Calculated properties

PBEsol predicts that Y4Co3Ga16 in P4/mmm (r2SCAN structure) has an average Fermi velocity of 5.54 ×10⁵ m/s. HSE06 gives hexagonal NiHf<sub>6</sub>Sb<sub>2</sub> in P-62m, #189 (geometry optimized at the r²SCAN level) an average Fermi velocity of 5.12 ×10⁵ m/s. PBEsol gives SrRh2P2 in I4/mmm (r2SCAN structure) an average Fermi velocity of 5.19 ×10⁵ m/s. r2SCAN predicts that cubic HgCsBr<sub>3</sub> in Pm-3m, #221 (geometry optimized at the r²SCAN level) (remark: without dispersion, so weakly bound layers or chains may lie too far apart) has an average Fermi velocity of 5.00 ×10⁵ m/s. r²SCAN with spin–orbit coupling predicts that tetragonal InNi<sub>2</sub>Sc<sub>2</sub> in P4/mbm, #127 (geometry optimized at the r²SCAN level) has an average Fermi velocity of 4.23 ×10⁵ m/s. PBEsol gives cubic Ni<sub>2</sub>Ta<sub>3</sub>Si in Fd-3m, #227 (geometry optimized at the r²SCAN level) an average Fermi velocity of 1.47 ×10⁵ m/s. r2SCAN predicts that cubic Rh<sub>3</sub>La<sub>4</sub> in I-43d, #220 (geometry optimized at the r²SCAN level) has an average Fermi velocity of 2.94 ×10⁵ m/s. LAK gives YNi12B6 in R-3m (r2SCAN structure) an average Fermi velocity of 3.07 ×10⁵ m/s.